Computed values

DFT (PBEsol) run on Al3GaP4 (Cm), (010) surface, 7.7 Å film finished: E_vac − E_VBM = 5.80 eV
DFT (PBE) run on ordered In0.5Ga0.5N (010) surface (Cm, No. 8), 6.8 Å slab finished: E_vac − E_VBM = 5.49 eV